Calculated properties

Calculations on H_i in a-In-Zn-O (In:Zn = 1:5) (mean value over the sites) with HSE06 (relaxed in HSE06) (remark: a learned potential made the glass; not checked against measurements; leaves out levels buried in the valence band, so may be too shallow; some of its traps are shallow in r2SCAN, and may ionise in a larger cell) yield a filled Kohn-Sham defect level relative to the conduction band minimum (charge -1, as a hydroxyl beside two trapped electrons) of -0.64 eV.
Calculations on amorphous Ga2O3 containing an H_i defect (mean value over the sites) with HSE06 hybrid DFT (remark: a learned potential made the glass; not checked against measurements; leaves out levels buried in the valence band, so may be too shallow; some of its traps are shallow in r2SCAN, and may ionise in a larger cell) yield a filled Kohn-Sham defect level relative to the conduction band minimum (charge -1, as a hydroxyl beside two trapped electrons) of -2.00 eV.
With DD-PBE0, we obtain for an O vacancy holding one H in amorphous Ga-Zn oxide (Ga:Zn = 1:5) (mean over sites) (remark: a learned potential made the glass; not checked against measurements; leaves out levels buried in the valence band, so may be too shallow; some of its traps are shallow in r2SCAN, and may ionise in a larger cell) an occupied KS defect level relative to the CBM, charge state -1 of -1.92 eV.
With HSE06 hybrid DFT, we obtain for O-vacancy defect in an a-In-Zn-O film composition of In:Zn = 1:3 (atomic) (O site with 2 In + 2 Zn neighbours, averaged over 7 sites) (remark: a learned potential made the glass; probably too shallow; leaves out levels buried in the valence band; some of its traps are shallow in r2SCAN, and may ionise in a larger cell) an occupied KS defect level relative to the CBM, charge state 0 of -0.84 eV.
With r2SCAN meta-GGA, we obtain for O-vacancy defect in a-InGaZnO4 cooled at 3 K ps⁻¹ (mean value over the sites) (remark: a learned potential made the glass; probably too shallow; leaves out levels buried in the valence band, so may be too shallow; some of its traps are shallow in r2SCAN, and may ionise in a larger cell) an occupied KS defect level relative to the CBM, charge state 0 of -0.84 eV.
Calculations on O-vacancy defect in an a-In-Ga-O film composition of In:Ga = 1:1 (atomic) (mean value over the sites) with DD-PBE0 (remark: a learned potential made the glass; may be too deep; leaves out levels buried in the valence band, so may be too shallow; some of its traps are shallow in r2SCAN, and may ionise in a larger cell) yield an occupied KS defect level relative to the CBM, charge state 0 of -2.27 eV.
Calculations on O-vacancy defect in an a-In-Ga-O film composition of In:Ga = 3:1 (atomic) (avg. of 6 O sites, NN = 4 In) with HSE06 hybrid DFT (remark: a learned potential made the glass; probably too shallow; leaves out levels buried in the valence band; some of its traps are shallow in r2SCAN, and may ionise in a larger cell) yield an occupied KS defect level relative to the CBM, charge state 0 of -0.83 eV.
With HSE06 (relaxed in HSE06), we obtain for a V_O filled by one H in amorphous In-Ga-O, In:Ga = 1:2 (mean value over the sites) (remark: a learned potential made the glass; not checked against measurements; leaves out levels buried in the valence band, so may be too shallow; some of its traps are shallow in r2SCAN, and may ionise in a larger cell) an occupied KS defect level relative to the CBM, charge state -1 of -1.23 eV.
With r2SCAN meta-GGA, we obtain for H_O (one H on an O site) in amorphous In2O3 (mean value over the sites) (remark: a learned potential made the glass; not checked against measurements; only 7 of 21 sites gave a value; leaves out levels buried in the valence band, so may be too shallow; some of its traps are shallow in r2SCAN, and may ionise in a larger cell) an occupied KS defect level relative to the CBM, charge state -1 of 0.08 eV.
Calculations on an O vacancy in amorphous In-Ga-Zn oxide (In:Ga:Zn = 2:3:1) (mean over 4 sites with 2 In + 2 Ga around the O site) with HSE06 hybrid DFT (remark: a learned potential made the glass; probably too shallow; leaves out levels buried in the valence band; some of its traps are shallow in r2SCAN, and may ionise in a larger cell) yield an occupied KS defect level relative to the CBM, charge state 0 of -1.51 eV.
With DD-PBE0, we obtain for H_O (one H on an O site) in amorphous In-Ga-Zn oxide with In:Ga:Zn = 3:2:1 (mean value over the sites) (remark: a learned potential made the glass; not checked against measurements; leaves out levels buried in the valence band, so may be too shallow; some of its traps are shallow in r2SCAN, and may ionise in a larger cell) an occupied KS defect level relative to the CBM, charge state -1 of -1.52 eV.
Calculations on H_i in a-Ga-Zn-O (Ga:Zn = 5:1) (mean value over the sites) with HSE06 (relaxed in HSE06) (remark: a learned potential made the glass; not checked against measurements; leaves out levels buried in the valence band, so may be too shallow; some of its traps are shallow in r2SCAN, and may ionise in a larger cell) yield a filled Kohn-Sham defect level relative to the conduction band minimum (charge -1, as a hydroxyl beside two trapped electrons) of -2.01 eV.